Ni$_{2}$Pt$_{3}$Fe$_{2}$ (No. 107) by PBEsol => density 15.07 g/cm³, mean distance to the nearest neighbour 2.551 Å, lattice constant a 2.673 Å, lattice constant c 25.12 Å, mean distance from the Fe site to its 12 nearest neighbours 2.615 Å
RbLiIrCl6 (P312) by PBEsol => density 3.322 g/cm³, mean distance to the nearest neighbour 2.439 Å, lattice constant a 6.283 Å, lattice constant c 7.272 Å, mean distance from the Rb site to its 6 nearest neighbours 3.239 Å